* Rh(111) slab, initially bare, with I surface coverage of 8.0 atoms per square nanometre, reaction HI(g) → I(surface) + 1/2 H2(g), 0.75 nm² cell: RPBE//r2SCAN+rVV10 (remark: r2SCAN+rVV10 missed its lab check; r2SCAN+rVV10's magnetism here may be an artefact) cumulative average reaction energy up to this coverage, starting from zero -0.69 eV
* Ir(100) slab, initially bare, with Cl surface coverage of 6.8 atoms per square nanometre, reaction HCl(g) → Cl(surface) + 1/2 H2(g), 1.18 nm² cell: rev-vdW-DF2//r2SCAN+rVV10 (remark: r2SCAN+rVV10 missed its lab check) cumulative average reaction energy up to this coverage, starting from zero -1.18 eV
* initially pristine (10-10) surface of β-Si3N4 in which 2.3 nitrogen atoms per nm² have each been exchanged for 3 Cl, reaction N(surface) + 3 HCl(g) → 3 Cl(surface) + NH3(g), 1.32 nm² cell: HSE06//r2SCAN+rVV10 (remark: not checked against measurements; a rebuilt layer, which a real surface needn't reach) ΔEr averaged over the coverage interval starting at 1.5 nm⁻² and ending at this coverage -3.77 eV
* Cl adsorbed on clean ZrN(100), coverage 19.1 nm⁻², reaction Cl(g) → Cl(surface), 0.84 nm² cell: rev-vdW-DF2//r2SCAN+rVV10 (remark: not checked against measurements; a rebuilt layer, which a real surface needn't reach; its electronic state is in doubt; the slab may be too thin) cumulative average reaction energy up to this coverage, starting from zero -3.53 eV
* I-covered 4H-SiC(11-20) (bare starting surface, 1.9 I nm⁻²), reaction 1/2 I2(g) → I(surface), 1.07 nm² cell: HSE06//r2SCAN+rVV10 (remark: r2SCAN+rVV10 missed its lab check on metals) cumulative average reaction energy up to this coverage, starting from zero -1.29 eV
* H adsorbed on clean InP(110), coverage 12.2 nm⁻², reaction 1/2 H2(g) → H(surface), 1.47 nm² cell: HSE06//r2SCAN+rVV10 (remark: r2SCAN+rVV10 missed its lab check on metals; a rebuilt layer, which a real surface needn't reach) ΔEr averaged over the coverage interval starting at 10.9 nm⁻² and ending at this coverage 0.37 eV
* Au(111) slab, initially bare, with Cl surface coverage of 4.6 atoms per square nanometre, reaction HCl(g) → Cl(surface) + 1/2 H2(g), 0.87 nm² cell: r2SCAN+rVV10 (remark: this method missed its lab check) cumulative average reaction energy up to this coverage, starting from zero -0.33 eV
* Ge(100)-(2×1):Cl (one Cl per dimer atom) with 3.1 O per nm² adsorbed, reaction H2O(g) → O(surface) + H2(g), 1.28 nm² cell: r2SCAN+rVV10 (remark: this method missed its lab check on metals; a rebuilt layer, which a real surface needn't reach) cumulative average reaction energy up to this coverage, starting from zero 0.00 eV